crystal & case & functional & remark & ⁶⁷Zn quadrupolar coupling constant C_Q [MHz] \\
\hline
low-density amorphous InGaZnO4 (4.75 g/cm³) & Zn atom (bonded to 3 O at 1.84 to 2.00 Å), no defects, quench #7 & LAK on r2SCAN geometries & such values missed their lab check; a learned potential made the glass & 50.9 \\